DFT results

SiH(CH$_{3}$)$_{3}$ on F/Ir(111) at an F precoverage of 11.6 atoms/nm², 1.03 nm² cell by rev-vdW-DF2 (remark: an adsorbed state may be short-lived) -> nearest-neighbour H_ads–Ir_surf distance 1.67 Å, d(C–Si) in the adsorbate 1.85 Å, d(Si–H) in the adsorbate 1.74 Å
atomic H adsorbed on Al/Ir-terminated IrAl(110) by rev-vdW-DF2 -> nearest-neighbour H_ads–Ir_surf distance 1.62 Å